- NpAl2Si2 in P-3m1: r2SCAN formation enthalpy -0.34 eV atom⁻¹
- NbOF$_{3}$ in R32, rhombohedral: r2SCAN+rVV10 formation enthalpy -3.23 eV atom⁻¹